DFT results

## intermetallic RbNaTlBi (space group R3m), (11-20) surface, 10.6 Å film
SCAN results
electron affinity: 2.39 eV

## BaTiO3 (barium titanium oxide) (space group C2/c), (001) surface, 11.9 Å film
DFT (LDA) results
electron affinity: 1.44 eV
measured: BaTiO3 (P4mm): electron affinity = 3.82 eV

## RbSbO2 (space group C2/c), (001) surface, 7.0 Å film
DFT (PBEsol) results
electron affinity: 2.26 eV

## Ag2ClBr (space group I-42d), (110) surface, 10.6 Å film
HSEsol results
electron affinity: 4.53 eV